## Y2ScGa9 [P4/mmm], neutral vacancy on the Y sublattice, 48-atom simulation cell
r2SCAN results
average outward breathing displacement of the defect's nearest neighbours: -0.174 Å
max. displacement of host atoms: 0.208 Å

## Cd2HgSeTe2 [Cm], neutral Te vacancy (next to 2 Cd and 2 Hg), 36-atom cell
r2SCAN results
average outward breathing displacement of the defect's nearest neighbours: -0.129 Å
max. displacement of host atoms: 0.916 Å

## Mg2CdZn3Te6 [P1], neutral vacancy on the Zn sublattice (site 2 of 3), 24-atom simulation cell
r2SCAN results
average outward breathing displacement of the defect's nearest neighbours: -0.008 Å
max. displacement of host atoms: 0.114 Å

## LiTlSSe [I212121], neutral vacancy on the S sublattice, 32-atom simulation cell
HSE06 results
average outward breathing displacement of the defect's nearest neighbours: 0.097 Å
max. displacement of host atoms: 0.670 Å

## BaSn2O3 [Pnna], neutral vacancy on the Sn sublattice, 24-atom simulation cell
r2SCAN results
average outward breathing displacement of the defect's nearest neighbours: 0.904 Å
max. displacement of host atoms: 1.932 Å

## ScPt2Ga7 [I4/mmm], neutral vacancy on the Ga sublattice (4-fold site), 30-atom simulation cell
r2SCAN results
average outward breathing displacement of the defect's nearest neighbours: -0.011 Å
max. displacement of host atoms: 0.191 Å

## CaRhSiN [P4/nmm], neutral N-on-Si antisite defect, 32-atom simulation cell
r2SCAN results
average outward breathing displacement of the defect's nearest neighbours: -0.350 Å
max. displacement of host atoms: 0.350 Å

## Te2Se [R3m], neutral vacancy on the Se sublattice, 48-atom simulation cell
r²SCAN+D3(BJ) results
average outward breathing displacement of the defect's nearest neighbours: -0.062 Å
max. displacement of host atoms: 0.304 Å

## Mo3VS5Se3 [P3m1], neutral S-on-Mo antisite defect (site 1 of 3), 36-atom simulation cell
r²SCAN+D3(BJ) results
average outward breathing displacement of the defect's nearest neighbours: 0.077 Å
max. displacement of host atoms: 0.149 Å

## Ta2IrAl3 [P63/mmc], neutral Ir-on-Al antisite defect, 36-atom simulation cell
r2SCAN results
average outward breathing displacement of the defect's nearest neighbours: -0.008 Å
max. displacement of host atoms: 0.079 Å

## CrRhPtPd [Pm], neutral Pd vacancy, 32-atom cell
r2SCAN results
average outward breathing displacement of the defect's nearest neighbours: -0.033 Å
max. displacement of host atoms: 0.074 Å

## Ge6S3Se2Te [Cm], neutral Te-on-Se antisite defect (site 2 of 2), 36-atom simulation cell
PBEsol results
average outward breathing displacement of the defect's nearest neighbours: 0.085 Å
max. displacement of host atoms: 0.124 Å

## ScHfZr6 [Amm2], neutral Hf-on-Sc antisite defect, 32-atom simulation cell
r2SCAN results
average outward breathing displacement of the defect's nearest neighbours: -0.012 Å
max. displacement of host atoms: 0.018 Å

## AgS2 [Pa-3], neutral vacancy on the Ag sublattice, 24-atom simulation cell
r2SCAN results
average outward breathing displacement of the defect's nearest neighbours: 0.086 Å
max. displacement of host atoms: 0.115 Å

## Pb2SnSeTe2 [P3m1], neutral Se-on-Sn antisite defect, 24-atom simulation cell
r2SCAN results
average outward breathing displacement of the defect's nearest neighbours: 0.074 Å
max. displacement of host atoms: 0.242 Å

## MnAlSi [Pnma], neutral Si-on-Mn antisite defect, 24-atom simulation cell
r2SCAN results
average outward breathing displacement of the defect's nearest neighbours: 0.046 Å
max. displacement of host atoms: 0.153 Å

## V3Mo5 [Im-3m], neutral vacancy on the Mo sublattice (next to 2 Mo and 6 V), 32-atom simulation cell
r2SCAN results
average outward breathing displacement of the defect's nearest neighbours: -0.031 Å
max. displacement of host atoms: 0.063 Å

## TaW5 [C2/m], neutral W-on-Ta antisite, 36-atom cell
r2SCAN results
average outward breathing displacement of the defect's nearest neighbours: -0.019 Å
max. displacement of host atoms: 0.019 Å

## Pd6CuGa [P4/mmm], neutral Ga-on-Cu antisite, 32-atom cell
r2SCAN results
average outward breathing displacement of the defect's nearest neighbours: -0.001 Å
max. displacement of host atoms: 0.010 Å

## KBaCoH6 [F-43m], neutral vacancy on the H sublattice, 36-atom simulation cell
r2SCAN results
average outward breathing displacement of the defect's nearest neighbours: 0.049 Å
max. displacement of host atoms: 0.115 Å

## Mg5Ag6Al [C2/m], neutral Mg-on-Ag antisite defect (next to 6 Ag, 2 Al and 6 Mg), 24-atom simulation cell
r2SCAN results
remark: doubtful: the result may have an error that comes from the set-up or the analysis
average outward breathing displacement of the defect's nearest neighbours: 0.022 Å

## Sr2Au2PAs [P-6m2], neutral P-on-As antisite defect, 24-atom simulation cell
r2SCAN results
average outward breathing displacement of the defect's nearest neighbours: -0.098 Å
max. displacement of host atoms: 0.098 Å

## Fe9PtPdNi [Pm], neutral vacancy on the Fe sublattice (next to 8 Fe, 2 Ni and 2 Pt), 24-atom simulation cell
PBEsol results
average outward breathing displacement of the defect's nearest neighbours: -0.033 Å
max. displacement of host atoms: 0.273 Å

## Hf3SnN2 [P63/mmc], neutral vacancy on the Hf sublattice (6-fold site), 36-atom simulation cell
r2SCAN results
average outward breathing displacement of the defect's nearest neighbours: 0.119 Å
max. displacement of host atoms: 0.131 Å